PBEsol run on BiGa2Sr5 (I4/mcm) finished: B0 = 27 GPa
TM run on VTe4 (P4/nbm), 2D slab, 2 layers finished: calculated energy band gap = 0.00 eV